Computed values

MgO3V in Cmcm, #63 / PET-OMat-S+D3(BJ) (machine-learned potential) / bulk elastic modulus 113 GPa
Ba4S2SeTe in Pmmm, #47 / MACE-MPA-0 (machine-learned potential) / bulk elastic modulus 40 GPa